Simulation summary

With r2SCAN, we obtain for FeVZr (Amm2) a states at the Fermi level per eV per atom of its element (Zr 4d) of 0.56, a states at the Fermi level per eV per atom of its element (V 3d) of 0.73 and a states at the Fermi level per eV per atom of its element (Fe 3d) of 0.34.